{"formula": "PbSiGe6", "sg": "I-4", "case": "-1.5% biaxial strain in the (110) plane", "xc": "DFT-PBEsol", "DOS near EF (about ±0.2 eV) [states/eV per atom]": 0.033, "strain energy [meV/atom]": 4.786, "average in-plane stress (tensile positive) [GPa]": -2.104}
{"formula": "3R-tantalum disulfide", "case": "[1-100] axis strained uniaxially by +1%", "xc": "r²SCAN+D3(BJ)", "average Poisson strain [%]": -0.206}
{"formula": "SnGe4S3Te2", "sg": "R3m", "case": "(0001) in-plane biaxial strain of +2.4%, no out-of-plane cell relaxation", "xc": "DFT-HSE06", "calculated minimum direct energy gap [eV]": 1.045}
{"formula": "Hf3Te2Se", "sg": "R32", "xc": "DFT-PBEsol", "remark": "without LO-TO splitting", "top zone-centre optical mode [1/cm]": 204}